Computed values

Calculations on Ag1 Co9 Cu2 in #2 (P-1 chemical order, 50% hetero-pairs) with hybrid DFT (HSE06) (remark: doubtful: it includes the strain energy of another functional's geometry) yield a relative energy E_rel (reference: C2/m ordering) of 2.486 meV atom⁻¹. With r2SCAN+rVV10, we obtain for Co2 Pd1 Se4 in #1 (P1 site ordering) (remark: doubtful: it includes the strain energy of another functional's geometry) a relative energy E_rel (reference: C2/m ordering) of 28.78 meV atom⁻¹. With hybrid DFT (HSE06), we obtain for Ge1 Sc2 Se4 in #1 (P1 chemical order, 61% hetero-pairs) a relative energy E_rel (reference: C2/m ordering) of 9.934 meV atom⁻¹. With HSE06+D3, we obtain for CdClI in P2/m a relative energy E_rel (reference: C2/m ordering) of 4.593 meV atom⁻¹. Calculations on Hf3 Pt1 Se8 in #2 (P-1 site ordering) with BEEF-vdW (remark: doubtful: it includes the strain energy of another functional's geometry) yield a relative energy E_rel (reference: C2/m ordering) of 23.57 meV atom⁻¹. Calculations on PbHgTe2 in C2 with DFT (PBEsol) yield a relative energy E_rel (reference: C2/m ordering) of 0.236 meV atom⁻¹. With MACE-MPA-0 (machine-learned potential), we obtain for B3 Mo1 V1 in #63 a relative energy E_rel (reference: C2/m ordering) of 49.09 meV atom⁻¹. With DFT-LDA, we obtain for Ag1 C2 Cu1 N2 O2 in #2 (P-1 chemical order, 0% hetero-pairs) (remark: doubtful: it includes the strain energy of another functional's geometry) a relative energy E_rel (reference: C2/m ordering) of -36.79 meV atom⁻¹. Calculations on Cd2 Mg1 Y2 Zn2 in #2 (P-1 chemical order, 43% hetero-pairs) with r2SCAN+SOC (remark: doubtful: it includes the strain energy of another functional's geometry) yield a relative energy E_rel (reference: C2/m ordering) of 18.40 meV atom⁻¹. With r2SCAN+D3(BJ), we obtain for Hf1 Pt1 Se4 in #1 (Cm chemical order, 33% hetero-pairs) a relative energy E_rel (reference: C2/m ordering) of 0.001 meV atom⁻¹. With hybrid DFT (HSE06), we obtain for Ge3 La4 Se3 Y2 in #2 (remark: doubtful: it includes the strain energy of another functional's geometry) a relative energy E_rel (reference: C2/m ordering) of 0.218 meV atom⁻¹. With DFT-LDA, we obtain for Ba1 Se3 Y2 in #164 (P3m1 chemical order, 17% hetero-pairs) (remark: doubtful: it includes the strain energy of another functional's geometry) a relative energy E_rel (reference: C2/m ordering) of 22.32 meV atom⁻¹.